Calculations on the gas-phase oxidative addition TaHCp2 + GeH4 → TaH2(GeH3)Cp2 with ωB97X-D3(BJ) yield a Hirshfeld charge on Ta in the product of 0.25 e.

Calculations on the gas-phase oxidative addition TaHCp2 + Si2H6 → TaH(SiH3)2Cp2 with ωB97X-D3(BJ) yield a Hirshfeld charge on Ta in the product of 0.22 e.